| Crystal | Space group | System | Method | Remark | Result | experiment |
|---|---|---|---|---|---|---|
| rhombohedral CoF3 | R-3c | - | DFT-PBEsol | doubtful: it includes the strain energy of another functional's geometry | E_f -1.70 eV/atom | formation enthalpy -811.2 kJ/mol, or -2.102 eV/atom (298 K) |
| Zn2SSe | P-4m2 | +1.5% biaxial strain in the (001) plane | HSE06@PBE | - | calculated min. direct gap 2.624 eV | - |
| trigonal ordered Cd0.5Zn0.5Te | P3m1 | - | DFT-PBE | - | cell volume per atom 32.8 Å^3/atom | - |
| rhombohedral CdNa2Se2O6 | R-3m | - | PW91 | - | direction-averaged hole mass mh (harmonic mean) 4.227 m₀ | - |
| trigonal Cu3BeO4 | P3m1 | - | SevenNet-l3i5 (machine-learned potential) | - | polycrystalline shear modulus in the Voigt-Reuss-Hill approximation 25.02 GPa; modulus of elasticity (Hill average) 71.16 GPa; second-order elastic constant C11 174.2 GPa; second-order elastic constant C12 113.0 GPa; second-order elastic constant C13 138.8 GPa; second-order elastic constant C33 320.5 GPa | - |
| orthorhombic Zr2PbBaO6 | Pmm2 | -3% (001) biaxial strain, out-of-plane dimension fixed | MACE-MPA-0 (machine-learned potential) | - | strain energy 30.91 meV atom⁻¹; half-trace of the in-plane stress tensor (compression negative) -11.49 GPa | - |
| tetragonal ordered Cd0.5Zn0.5S | P-4m2 | at a pressure of 4.5 GPa | PBE+D3 | - | cell volume per atom 21.1 Å^3/atom | - |
| ZrTi4N5 | R-3m | - | PET-OMAD-S (machine-learned potential) | - | cell volume per atom 9.8 Å^3/atom | - |
| monoclinic Ti2HfN3 | P2/m | - | SevenNet-l3i5 (machine-learned potential) | - | E_f -1.76 eV/atom | - |
| monoclinic ordered Ta0.6Nb0.4C | C2/m | - | PET-OMAD-S (machine-learned potential) | - | E_f -0.67 eV/atom | - |
| Sr2TiPbO6 | P4/mmm | - | DFT-PBEsol | - | lowest zone-centre optic mode frequency (negative when imaginary) -229.6 1/cm | - |
| In3Ga4P7 | R3m | -3% biaxial strain in the (0001) plane | DFT-PBEsol | - | cell volume per atom 21.3 Å^3/atom | - |